First-principles data

near-interface V_O, a-Al2O3 on bixbyite In2O3(001) (7.3 Å into the bixbyite In2O3 from interface 1, at a site bonded to 4 In) was studied in TASK (remark: one site in one model; shallow levels aren't counted), where its net charge of the most stable defect state at E_F − E_V = 0 in bixbyite In2O3 equals 2 e and its energetically favored defect charge for a Fermi energy at the bottom of the bixbyite In2O3 conduction band equals 0.00 e.